When MgAg2SiTeSe3 in Cm, monoclinic is calculated with HSE, the formation energy is -0.56 eV per atom.
When NiAlF6 in R-3, rhombohedral is calculated with PET-OMat-S (machine-learned potential), the volume is 11.5 Å³ per atom.